Simulation summary

SiC (silicon carbide) (space group No. 216), C PKA, 29.7 eV transferred to an atom coordinated to 4 Si, single event, 184 atoms per cell, 0 K, initial momentum along [-0.08 -1 -0.75], 33° off the direction to a bonded atom, C lying 3.0 Å downrange at a lateral offset of 0.5 Å; DFT (r2SCAN) (remark: not checked against measurements); potential energy over the perfect crystal's (at the trajectory's highest frame): 23.96 eV
Si (space group Fd-3m), recoiling Si atom, bonded to 4 Si, 144-atom cell at 0 K, kicked along [-0.33 -0.95 -1], 49° from pointing at a bonded neighbour, on a line that passes 0.9 Å from the Si atom 3.7 Å ahead, one trajectory after a recoil of 11.9 eV; RPBE on r2SCAN geometries (remark: not checked against measurements); potential energy over the perfect crystal's (at the trajectory's highest frame): 9.80 eV
MgO (magnesia) (space group No. 225), Mg PKA, PKA bonded to 6 O, 184-atom supercell, T = 0 K, recoil about 3° off [211] and 37° from the direction to a bonded neighbor, impact parameter 1.1 Å with the O atom 3.5 Å ahead, single trajectory at a PKA energy of 56.3 eV; r2SCAN molecular dynamics; potential energy over the perfect crystal's (at 385.67 fs): 19.13 eV
Si3N4, recoiling N atom, β-Si3N4 structure, on a threefold axis, bonded to 3 Si, 182-atom cell at 0 K, kicked about 3° off [-1010], 50° from pointing at a bonded neighbour, on a line that passes 1.3 Å from the Si atom 1.1 Å ahead, one trajectory after a recoil of 14.3 eV; HSE06 on r2SCAN geometries (remark: not checked against measurements); potential energy over the perfect crystal's (at the trajectory's highest frame): 12.44 eV
SiGe (space group No. 216), Si PKA, PKA coordinated by 4 Ge, 144-atom supercell, 0 K, recoil direction [-1 -0.72 0.65], 11° from the direction to a bonded neighbor, impact parameter 0.5 Å with the Ge atom 2.4 Å ahead, single trajectory, PKA energy 20.6 eV; RPBE on r2SCAN geometries (remark: not checked against measurements); potential energy over the perfect crystal's (at the trajectory's highest frame): 14.80 eV